First-principles data

At the r2SCAN ΔSCF level, Ge_Zn in zinc-blende ZnSe (charge 0, atom: Se with 3 Zn at 2.44 Å and 1 Ge at 2.67 Å, 2.7 Å from the defect) (remark: such values missed their lab check, which had only other elements) shows a binding-energy shift of the Se 3d photoemission peak from its position in the defect-free material of -0.33 eV, an initial-state contribution to the Se 3d core-level shift relative to the perfect crystal of -0.12 eV and a core-hole screening component of the selenium 3d XPS chemical shift vs. the defect-free crystal of -0.21 eV.
At the r2SCAN ΔSCF on HSE06+D3(BJ) geometries level, a Se atom (bonded to 3 W at 2.49 to 2.52 Å; 3.0 Å from the defect's centre; 1.7 Å into the monolayer WSe2 from the interface) at an O dangling bond (backed by two Hf) with Cl in place of the O (charge 0; 0.9 Å into the amorphous HfO2 from the interface) in a stack of a-HfO2/ML-WSe2 (remark: atoms' shifts narrowly missed their lab check; one small model of the interface) shows a Se 3d core-level shift (CLS) referenced to the same atom in the defect-free cell of -0.17 eV.